According to DFT (PBEsol), Ti5Mn3In (space group Imm2) has a calculated E_gap of 0.00 eV.
At the HSE12s level, a FeLa3C3(001) slab (space group No. 63) (10.9 Å thick film) shows a calculated E_gap of 0.00 eV.
According to DFT (PBEsol), Pt3Co3WTi (space group No. 115) has a calculated E_gap of 0.00 eV.
According to WC, SrY4In5 (space group P4/mmm) has a calculated E_gap of 0.00 eV.
At the HSE06 hybrid DFT level, an atomically thin sheet of CoTeBr (space group No. 12) (3-layer-thick film) shows a calculated E_gap of 1.52 eV.
According to HSE06 hybrid DFT, a Pd2Ca6Ge(10-10) slab (space group No. 189) (6.7 Å thick film) has a calculated E_gap of 0.00 eV.
At the PBEsol+DMFT level, CrMoAs2P2 (space group No. 8) shows a calculated E_gap of 0.00 eV.
At the DFT (PBEsol) level, a Pt3Co(100) slab (space group No. 139) (5.7 Å thick film) shows a calculated E_gap of 0.00 eV.
According to HSE06 hybrid DFT, TaIrCu2Ni2 (space group Imm2) has a calculated E_gap of 0.00 eV.
According to DFT (PBEsol), Fe4ULiP4 (space group No. 65) has a calculated E_gap of 0.00 eV.
According to HSE06 hybrid DFT, baryte-type MnCsO4 has a calculated E_gap of 3.71 eV.
At the HSE06 hybrid DFT level, a CaSr5(010) slab (space group No. 59) (12.5 Å thick film) shows a calculated E_gap of 0.00 eV.
At the HSE06 hybrid DFT level, a (010) film of AgInTiS3 (about 8 Å thick (on the ordered crystal's own axes)) shows a calculated E_gap of 0.00 eV.
According to BLYP, CrRbF6 (space group No. 148) (remark: doubtful: so small a gap may close between the k-points) has a calculated E_gap of 0.08 eV.
At the AM05 level, ordered Mg0.5Hg0.5Te (space group No. 31) shows a calculated E_gap of 0.89 eV.
According to HSE06 hybrid DFT, a B4P2AsSb(010) slab (space group No. 8) (6.7 Å thick film) has a calculated E_gap of 1.24 eV.
According to PBEsol+DMFT, Mn2Rh3Sb (space group P-3m1) has a calculated E_gap of 0.00 eV.
According to DFT (PBEsol), a (100) surface slab of Pt3Nb (~9 Å thick, outermost Pt replaced by Pd) has a calculated E_gap of 0.00 eV.
At the HSE06 hybrid DFT level, an InCuPdHf(110) slab (space group No. 216) (9.1 Å thick film) shows a calculated E_gap of 0.00 eV.
At the rev-vdW-DF2 level, an Al2Ti6C(111) slab (space group No. 225) (18.9 Å thick film) shows a calculated E_gap of 0.00 eV.
According to HSE06 hybrid DFT, an ordered Hf0.5Zr0.5Ga(110) slab (space group No. 109) (5.4 Å thick film) has a calculated E_gap of 0.00 eV.
At the PBEsol+DMFT level, a PdPt2Co(11-20) slab (space group No. 166) (5.4 Å thick film) shows a calculated E_gap of 0.00 eV.
According to DFT (PBEsol), a fcc RuH(110) slab (7.0 Å thick film) has a calculated E_gap of 0.00 eV.
According to DFT (PBEsol), the (10-10) surface of Bi (space group P63/mmc) (9.3 Å film) has a calculated E_gap of 0.00 eV. Measurements on Bi (phase not stated) find a band gap of 0.8 eV (monolayer, planar honeycomb bonded to SiC(0001), topologically nontrivial gap).